DFT results

When Li₂BeSiS₄ (I-42m, tetragonal) (temperature: 300) is calculated with DFT (r2SCAN), the r2SCAN-BTE phonon thermal conductivity at 300 K, maximised over all directions is 33.76 W/(m K), the isotope-pure κph at T = 300 K, averaged over directions (BTE, r2SCAN) is 27.92 W/(m K), the four-phonon (4ph) share of scattering among the phonons responsible for heat transport at 300 K from the Peierls–Boltzmann equation in r2SCAN is 7.5 %, the Λ50 at 300 K (phonon BTE, r2SCAN) is 77.1 nm, the r2SCAN-BTE κl ∥ a at 300 K is 33.76 W/(m K) and the component of the lattice thermal conductivity tensor along b at 300 K (DFT-r2SCAN, BTE) is 33.76 W/(m K).
When β-BeI₂ is calculated with r²SCAN+rVV10, the r2SCAN-BTE phonon thermal conductivity at 300 K, maximised over all directions is 0.93 W/(m K).
We ran DFT (r2SCAN) on c-BP (temperature: 300) and found that its r2SCAN-BTE phonon thermal conductivity at 300 K, maximised over all directions is 469.38 W/(m K), its isotope-pure κph at T = 300 K, averaged over directions (BTE, r2SCAN) is 522.78 W/(m K), its four-phonon (4ph) share of scattering among the phonons responsible for heat transport at 300 K from the Peierls–Boltzmann equation in r2SCAN is 2.0 %, its Λ50 at 300 K (phonon BTE, r2SCAN) is 633.1 nm, its r2SCAN-BTE κl ∥ a at 300 K is 469.38 W/(m K) and its component of the lattice thermal conductivity tensor along b at 300 K (DFT-r2SCAN, BTE) is 469.38 W/(m K). In the lab, BP (F-43m) shows a thermal conductivity of 4.6 W/(cm K) (zincblende).
We ran DFT (r2SCAN) on Be2Si2As3P (C2) and found that its r2SCAN-BTE phonon thermal conductivity at 300 K, maximised over all directions is 93.11 W/(m K).
We ran DFT (r2SCAN) on willemite-type Zn₂GeO₄ (temperature: 300) and found that its r2SCAN-BTE phonon thermal conductivity at 300 K, maximised over all directions is 6.96 W/(m K), its isotope-pure κph at T = 300 K, averaged over directions (BTE, r2SCAN) is 4.74 W/(m K), its four-phonon (4ph) share of scattering among the phonons responsible for heat transport at 300 K from the Peierls–Boltzmann equation in r2SCAN is 12.9 %, its Λ50 at 300 K (phonon BTE, r2SCAN) is 46.0 nm, its r2SCAN-BTE κl ∥ a at 300 K is 3.56 W/(m K) and its component of the lattice thermal conductivity tensor along b at 300 K (DFT-r2SCAN, BTE) is 3.56 W/(m K).
When CdP (Pbca, orthorhombic) (temperature: 300) is calculated with r²SCAN+rVV10, the r2SCAN-BTE phonon thermal conductivity at 300 K, maximised over all directions is 2.55 W/(m K), the isotope-pure κph at T = 300 K, averaged over directions (BTE, r2SCAN) is 2.31 W/(m K), the four-phonon (4ph) share of scattering among the phonons responsible for heat transport at 300 K from the Peierls–Boltzmann equation in r2SCAN is 16.1 %, the Λ50 at 300 K (phonon BTE, r2SCAN) is 49.6 nm, the r2SCAN-BTE κl ∥ a at 300 K is 2.01 W/(m K) and the component of the lattice thermal conductivity tensor along b at 300 K (DFT-r2SCAN, BTE) is 2.30 W/(m K).
When hexagonal antiperovskite Ba₃BiN (temperature: 300) is calculated with DFT (r2SCAN), the r2SCAN-BTE phonon thermal conductivity at 300 K, maximised over all directions is 2.31 W/(m K), the isotope-pure κph at T = 300 K, averaged over directions (BTE, r2SCAN) is 1.24 W/(m K), the four-phonon (4ph) share of scattering among the phonons responsible for heat transport at 300 K from the Peierls–Boltzmann equation in r2SCAN is 16.0 %, the Λ50 at 300 K (phonon BTE, r2SCAN) is 6.7 nm, the r2SCAN-BTE κl ∥ a at 300 K is 0.71 W/(m K) and the component of the lattice thermal conductivity tensor along b at 300 K (DFT-r2SCAN, BTE) is 0.71 W/(m K).
We ran DFT (r2SCAN) on ZnGa2SnN4 (P-42m) (temperature: 300) and found that its r2SCAN-BTE phonon thermal conductivity at 300 K, maximised over all directions is 76.64 W/(m K), its isotope-pure κph at T = 300 K, averaged over directions (BTE, r2SCAN) is 89.95 W/(m K), its four-phonon (4ph) share of scattering among the phonons responsible for heat transport at 300 K from the Peierls–Boltzmann equation in r2SCAN is 4.3 %, its Λ50 at 300 K (phonon BTE, r2SCAN) is 245.5 nm, its r2SCAN-BTE κl ∥ a at 300 K is 76.64 W/(m K) and its component of the lattice thermal conductivity tensor along b at 300 K (DFT-r2SCAN, BTE) is 76.64 W/(m K).
When alpha-Ge₃N₄ is calculated with DFT (r2SCAN), the r2SCAN-BTE phonon thermal conductivity at 300 K, maximised over all directions is 59.23 W/(m K).
We ran DFT (r2SCAN) on ordered Mg₀.₅Zn₀.₅Br₂ (Cmcm, orthorhombic) and found that its r2SCAN-BTE phonon thermal conductivity at 300 K, maximised over all directions is 1.75 W/(m K).
When Ba₂Sn (Fm-3m, cubic) (temperature: 300) is calculated with r²SCAN+rVV10, the r2SCAN-BTE phonon thermal conductivity at 300 K, maximised over all directions is 2.60 W/(m K), the isotope-pure κph at T = 300 K, averaged over directions (BTE, r2SCAN) is 2.63 W/(m K), the four-phonon (4ph) share of scattering among the phonons responsible for heat transport at 300 K from the Peierls–Boltzmann equation in r2SCAN is 10.2 %, the Λ50 at 300 K (phonon BTE, r2SCAN) is 26.1 nm, the r2SCAN-BTE κl ∥ a at 300 K is 2.60 W/(m K) and the component of the lattice thermal conductivity tensor along b at 300 K (DFT-r2SCAN, BTE) is 2.60 W/(m K).
We ran r²SCAN+rVV10 on Ba₉Cd₄Sb₈Te (Pmc2₁, orthorhombic) and found that its r2SCAN-BTE phonon thermal conductivity at 300 K, maximised over all directions is 0.70 W/(m K).
We ran DFT (r2SCAN) on Ag₂AuGe₂Si₃P₆ (I-42m, tetragonal) (temperature: 300) and found that its r2SCAN-BTE phonon thermal conductivity at 300 K, maximised over all directions is 0.75 W/(m K), its isotope-pure κph at T = 300 K, averaged over directions (BTE, r2SCAN) is 0.75 W/(m K), its four-phonon (4ph) share of scattering among the phonons responsible for heat transport at 300 K from the Peierls–Boltzmann equation in r2SCAN is 22.6 %, its Λ50 at 300 K (phonon BTE, r2SCAN) is 6.8 nm, its r2SCAN-BTE κl ∥ a at 300 K is 0.74 W/(m K) and its component of the lattice thermal conductivity tensor along b at 300 K (DFT-r2SCAN, BTE) is 0.74 W/(m K).
We ran DFT (r2SCAN) on KAl₃GeSb₂ (Pnnm, orthorhombic) (temperature: 300) and found that its r2SCAN-BTE phonon thermal conductivity at 300 K, maximised over all directions is 8.53 W/(m K), its isotope-pure κph at T = 300 K, averaged over directions (BTE, r2SCAN) is 5.59 W/(m K), its four-phonon (4ph) share of scattering among the phonons responsible for heat transport at 300 K from the Peierls–Boltzmann equation in r2SCAN is 12.8 %, its Λ50 at 300 K (phonon BTE, r2SCAN) is 47.7 nm, its r2SCAN-BTE κl ∥ a at 300 K is 5.12 W/(m K) and its component of the lattice thermal conductivity tensor along b at 300 K (DFT-r2SCAN, BTE) is 2.61 W/(m K).
When Cs₂Zn₃Te₄ (Ibam, orthorhombic) (temperature: 300) is calculated with DFT (r2SCAN), the r2SCAN-BTE phonon thermal conductivity at 300 K, maximised over all directions is 0.85 W/(m K), the isotope-pure κph at T = 300 K, averaged over directions (BTE, r2SCAN) is 0.72 W/(m K), the four-phonon (4ph) share of scattering among the phonons responsible for heat transport at 300 K from the Peierls–Boltzmann equation in r2SCAN is 16.7 %, the Λ50 at 300 K (phonon BTE, r2SCAN) is 10.7 nm, the r2SCAN-BTE κl ∥ a at 300 K is 0.85 W/(m K) and the component of the lattice thermal conductivity tensor along b at 300 K (DFT-r2SCAN, BTE) is 0.80 W/(m K).
When rutile ZnF2 (P42/mnm) (temperature: 300) is calculated with DFT (r2SCAN), the r2SCAN-BTE phonon thermal conductivity at 300 K, maximised over all directions is 9.28 W/(m K), the isotope-pure κph at T = 300 K, averaged over directions (BTE, r2SCAN) is 7.84 W/(m K), the four-phonon (4ph) share of scattering among the phonons responsible for heat transport at 300 K from the Peierls–Boltzmann equation in r2SCAN is 12.4 %, the Λ50 at 300 K (phonon BTE, r2SCAN) is 11.9 nm, the r2SCAN-BTE κl ∥ a at 300 K is 6.99 W/(m K) and the component of the lattice thermal conductivity tensor along b at 300 K (DFT-r2SCAN, BTE) is 6.99 W/(m K).
We ran DFT (r2SCAN) on AlSbO₄ (Cmmm, orthorhombic) (temperature: 300, grain: 20) and found that its r2SCAN-BTE phonon thermal conductivity at 300 K, maximised over all directions is 58.00 W/(m K), its isotope-pure κph at T = 300 K, averaged over directions (BTE, r2SCAN) is 45.18 W/(m K), its four-phonon (4ph) share of scattering among the phonons responsible for heat transport at 300 K from the Peierls–Boltzmann equation in r2SCAN is 2.5 %, its Λ50 at 300 K (phonon BTE, r2SCAN) is 72.8 nm, its r2SCAN-BTE κl ∥ a at 300 K is 47.59 W/(m K) and its component of the lattice thermal conductivity tensor along b at 300 K (DFT-r2SCAN, BTE) is 28.54 W/(m K).
When Be₂SiO₄ (I-4, tetragonal) (temperature: 300) is calculated with DFT (r2SCAN), the r2SCAN-BTE phonon thermal conductivity at 300 K, maximised over all directions is 85.87 W/(m K), the isotope-pure κph at T = 300 K, averaged over directions (BTE, r2SCAN) is 84.36 W/(m K), the four-phonon (4ph) share of scattering among the phonons responsible for heat transport at 300 K from the Peierls–Boltzmann equation in r2SCAN is 1.6 %, the Λ50 at 300 K (phonon BTE, r2SCAN) is 98.2 nm, the r2SCAN-BTE κl ∥ a at 300 K is 85.87 W/(m K) and the component of the lattice thermal conductivity tensor along b at 300 K (DFT-r2SCAN, BTE) is 85.87 W/(m K).
We ran DFT (r2SCAN) on YBiTe₃ (Fddd, orthorhombic) (temperature: 300) and found that its r2SCAN-BTE phonon thermal conductivity at 300 K, maximised over all directions is 1.57 W/(m K), its isotope-pure κph at T = 300 K, averaged over directions (BTE, r2SCAN) is 1.30 W/(m K), its four-phonon (4ph) share of scattering among the phonons responsible for heat transport at 300 K from the Peierls–Boltzmann equation in r2SCAN is 9.2 %, its Λ50 at 300 K (phonon BTE, r2SCAN) is 55.1 nm, its r2SCAN-BTE κl ∥ a at 300 K is 1.27 W/(m K) and its component of the lattice thermal conductivity tensor along b at 300 K (DFT-r2SCAN, BTE) is 1.57 W/(m K).
We ran r²SCAN+rVV10 on AlSi₈As (Pmn2₁, orthorhombic) and found that its r2SCAN-BTE phonon thermal conductivity at 300 K, maximised over all directions is 66.90 W/(m K).
We ran r²SCAN+D4 on BiScTe₃ (C2/c, monoclinic) (temperature: 300) and found that its r2SCAN-BTE phonon thermal conductivity at 300 K, maximised over all directions is 1.65 W/(m K), its isotope-pure κph at T = 300 K, averaged over directions (BTE, r2SCAN) is 1.06 W/(m K), its four-phonon (4ph) share of scattering among the phonons responsible for heat transport at 300 K from the Peierls–Boltzmann equation in r2SCAN is 10.1 %, its Λ50 at 300 K (phonon BTE, r2SCAN) is 21.8 nm, its r2SCAN-BTE κl ∥ a at 300 K is 0.59 W/(m K) and its component of the lattice thermal conductivity tensor along b at 300 K (DFT-r2SCAN, BTE) is 1.65 W/(m K).
When CaGeO₃ wollastonite is calculated with DFT (r2SCAN), the r2SCAN-BTE phonon thermal conductivity at 300 K, maximised over all directions is 3.08 W/(m K).
When BeGeN₂ (Pna2₁, orthorhombic) is calculated with DFT (r2SCAN), the r2SCAN-BTE phonon thermal conductivity at 300 K, maximised over all directions is 68.83 W/(m K) and the ratio of lattice thermal conductivity to coefficient of linear thermal expansion at 300 K (r2SCAN) is 16.29 MW/m.
When La₆(B₃O₉)(BO₃)₃ (Pm, monoclinic) (temperature: 300) is calculated with DFT (r2SCAN), the r2SCAN-BTE phonon thermal conductivity at 300 K, maximised over all directions is 2.11 W/(m K), the isotope-pure κph at T = 300 K, averaged over directions (BTE, r2SCAN) is 1.88 W/(m K), the four-phonon (4ph) share of scattering among the phonons responsible for heat transport at 300 K from the Peierls–Boltzmann equation in r2SCAN is 16.0 %, the Λ50 at 300 K (phonon BTE, r2SCAN) is 28.7 nm, the r2SCAN-BTE κl ∥ a at 300 K is 1.70 W/(m K) and the component of the lattice thermal conductivity tensor along b at 300 K (DFT-r2SCAN, BTE) is 2.11 W/(m K).
When zinc-blende AlAs (F-43m) (temperature: 300) is calculated with r²SCAN+rVV10, the r2SCAN-BTE phonon thermal conductivity at 300 K, maximised over all directions is 100.45 W/(m K), the isotope-pure κph at T = 300 K, averaged over directions (BTE, r2SCAN) is 100.45 W/(m K), the four-phonon (4ph) share of scattering among the phonons responsible for heat transport at 300 K from the Peierls–Boltzmann equation in r2SCAN is 17.0 %, the Λ50 at 300 K (phonon BTE, r2SCAN) is 386.3 nm, the r2SCAN-BTE κl ∥ a at 300 K is 100.45 W/(m K) and the component of the lattice thermal conductivity tensor along b at 300 K (DFT-r2SCAN, BTE) is 100.45 W/(m K). Experimentally, it has a thermal conductivity of 0.8 W/(cm K), or 80 W/(m K) (300 K).
We ran r²SCAN+rVV10 on AgAlGeSe₄ (I-4, tetragonal) and found that its r2SCAN-BTE phonon thermal conductivity at 300 K, maximised over all directions is 2.22 W/(m K).
When ScSbO4 (I41md) (temperature: 300) is calculated with DFT (r2SCAN), the r2SCAN-BTE phonon thermal conductivity at 300 K, maximised over all directions is 22.07 W/(m K), the isotope-pure κph at T = 300 K, averaged over directions (BTE, r2SCAN) is 19.71 W/(m K), the four-phonon (4ph) share of scattering among the phonons responsible for heat transport at 300 K from the Peierls–Boltzmann equation in r2SCAN is 2.9 %, the Λ50 at 300 K (phonon BTE, r2SCAN) is 74.4 nm, the r2SCAN-BTE κl ∥ a at 300 K is 18.42 W/(m K) and the component of the lattice thermal conductivity tensor along b at 300 K (DFT-r2SCAN, BTE) is 18.42 W/(m K).
When Sc₂O₃ (Pbcn, orthorhombic) (temperature: 300) is calculated with DFT (r2SCAN), the r2SCAN-BTE phonon thermal conductivity at 300 K, maximised over all directions is 10.00 W/(m K), the isotope-pure κph at T = 300 K, averaged over directions (BTE, r2SCAN) is 9.41 W/(m K), the four-phonon (4ph) share of scattering among the phonons responsible for heat transport at 300 K from the Peierls–Boltzmann equation in r2SCAN is 3.2 %, the Λ50 at 300 K (phonon BTE, r2SCAN) is 37.6 nm, the r2SCAN-BTE κl ∥ a at 300 K is 9.24 W/(m K) and the component of the lattice thermal conductivity tensor along b at 300 K (DFT-r2SCAN, BTE) is 10.00 W/(m K). When Sc2O3 (Ia-3) is measured, the thermal conductivity is 16.5 W/(m K) (single crystal).
When chalcopyrite ZnSiP2 (I-42d) (temperature: 300) is calculated with DFT (r2SCAN), the r2SCAN-BTE phonon thermal conductivity at 300 K, maximised over all directions is 27.95 W/(m K), the isotope-pure κph at T = 300 K, averaged over directions (BTE, r2SCAN) is 28.66 W/(m K), the four-phonon (4ph) share of scattering among the phonons responsible for heat transport at 300 K from the Peierls–Boltzmann equation in r2SCAN is 5.9 %, the Λ50 at 300 K (phonon BTE, r2SCAN) is 516.4 nm, the r2SCAN-BTE κl ∥ a at 300 K is 27.57 W/(m K) and the component of the lattice thermal conductivity tensor along b at 300 K (DFT-r2SCAN, BTE) is 27.57 W/(m K).
We ran r²SCAN+rVV10 on PdPS (Pbcn, orthorhombic) (temperature: 300) and found that its r2SCAN-BTE phonon thermal conductivity at 300 K, maximised over all directions is 35.38 W/(m K), its isotope-pure κph at T = 300 K, averaged over directions (BTE, r2SCAN) is 23.79 W/(m K), its four-phonon (4ph) share of scattering among the phonons responsible for heat transport at 300 K from the Peierls–Boltzmann equation in r2SCAN is 6.1 %, its Λ50 at 300 K (phonon BTE, r2SCAN) is 188.9 nm, its r2SCAN-BTE κl ∥ a at 300 K is 3.64 W/(m K) and its component of the lattice thermal conductivity tensor along b at 300 K (DFT-r2SCAN, BTE) is 29.84 W/(m K).
We ran DFT (r2SCAN) on spinel MgCo₂O₄ (temperature: 300) and found that its r2SCAN-BTE phonon thermal conductivity at 300 K, maximised over all directions is 64.16 W/(m K), its isotope-pure κph at T = 300 K, averaged over directions (BTE, r2SCAN) is 64.92 W/(m K), its four-phonon (4ph) share of scattering among the phonons responsible for heat transport at 300 K from the Peierls–Boltzmann equation in r2SCAN is 2.2 %, its Λ50 at 300 K (phonon BTE, r2SCAN) is 196.5 nm, its r2SCAN-BTE κl ∥ a at 300 K is 64.16 W/(m K) and its component of the lattice thermal conductivity tensor along b at 300 K (DFT-r2SCAN, BTE) is 64.16 W/(m K).
When Ag₂AlBO₄ (I-4, tetragonal) is calculated with DFT (r2SCAN), the r2SCAN-BTE phonon thermal conductivity at 300 K, maximised over all directions is 3.12 W/(m K).